DFT results

Q: What does r2SCAN+D3(BJ) give for YRu2Cd3 in P6/mmm (at 20 GPa)?
A: The density of states within about 0.2 eV of the Fermi level is 0.785 states/eV per atom.

Q: What does PBEsol give for Zr2PtNiSi4 in Pm (+1.5% biaxial strain in the (100) plane)?
A: The density of states within about 0.2 eV of the Fermi level is 0.541 states/eV per atom, the energy relative to the unstrained cell is 4.550 meV/atom and the mean in-plane stress, positive in tension is 3.186 GPa.

Q: What does HSE06 give for the Sc-Ni-Au-Ga compound Sc4NiAu2Ga in R-3m?
A: The density of states within about 0.2 eV of the Fermi level is 0.472 states/eV per atom, the shear modulus (Hill average) is 42.13 GPa, the Young's modulus (Hill average) is 111.5 GPa, the elastic constant C11 is 164.8 GPa, the elastic constant C12 is 84.88 GPa and the elastic constant C13 is 64.90 GPa.

Q: What does PBEsol give for the Rh-Co-Pt-Al compound Rh2CoPtAl4 in R-3m?
A: The density of states within about 0.2 eV of the Fermi level is 0.502 states/eV per atom, the spin polarisation near the Fermi level is 19.85 % and the largest spin moment on one atom is 0.613 μB.

Task: estimate the optB88-vdW result for ordered Hf0.5Zr0.5I2Cl in C2 (+1% (001) biaxial strain) (remark: doubtful).
Answer: density of states within about 0.2 eV of the Fermi level 0.501 states/eV per atom

Q: What does PBEsol give for CoNi in Pm-3m?
A: The density of states within about 0.2 eV of the Fermi level is 1.746 states/eV per atom, the mean Fermi velocity is 2.073 10⁵ m/s, the spin polarisation near the Fermi level is -84.04 %, the largest spin moment on one atom is 1.693 μB and the energy relative to the P4/nmm structure is 175.1 meV/atom.
As measured, CoNi (Fm-3m) has an ordered moment of 1.8 μB (for Co, neutron diffraction).

Task: estimate the PBEsol result for Al in Pm-3n.
Answer: density of states within about 0.2 eV of the Fermi level 0.395 states/eV per atom

Task: estimate the MVS result for the Ba-Ag-Au-In compound Ba3Ag3AuIn2 in Cm (-1% (100) biaxial strain).
Answer: density of states within about 0.2 eV of the Fermi level 0.676 states/eV per atom

Task: estimate the r2SCAN result for the Ba-Zn-Sn-Pb compound Ba3Zn2Sn2Pb2 in Cm.
Answer: density of states within about 0.2 eV of the Fermi level 0.235 states/eV per atom

Q: What does PBEsol give for ordered Ta0.5Nb0.5W0.5Mo0.5 in F-43m (+1.5% uniaxial deformation along [001])?
A: The density of states within about 0.2 eV of the Fermi level is 0.615 states/eV per atom, the mean Fermi velocity is 7.649 10⁵ m/s, the energy relative to the unstrained cell is 2.719 meV/atom and the uniaxial stress, positive in tension is 3.861 GPa.

Q: What does OFR2 give for the Ti-Pb compound Ti5Pb in Cmmm?
A: The density of states within about 0.2 eV of the Fermi level is 1.200 states/eV per atom.

Task: estimate the r2SCAN result for D03 Fe3Al.
Answer: density of states within about 0.2 eV of the Fermi level 0.947 states/eV per atom, mean Fermi velocity 3.031 10⁵ m/s, spin polarisation near the Fermi level -64.84 % and largest spin moment on one atom 2.667 μB
As measured, Fe3Al (Fm-3m) has an ordered moment of 1.46 μB (D03, for Fe, 298 K, A site, neutron diffraction).

Task: estimate the MS2 result for lead zinc telluride (PbZnTe2) in P3m1 (fixed HgZnTe2 cell).
Answer: density of states within about 0.2 eV of the Fermi level 0.135 states/eV per atom

Task: estimate the r2SCAN+SOC result for scandium aluminum silicide (ScAlSi2) in P-3m1.
Answer: density of states within about 0.2 eV of the Fermi level 0.258 states/eV per atom

Q: What does r2SCAN-L give for hcp Rh?
A: The density of states within about 0.2 eV of the Fermi level is 1.746 states/eV per atom and the mean Fermi velocity is 3.669 10⁵ m/s.

Task: estimate the LDA result for the Zr-Ru-Pt compound Zr3Ru2Pt in P4/mmm (remark: doubtful).
Answer: density of states within about 0.2 eV of the Fermi level 0.658 states/eV per atom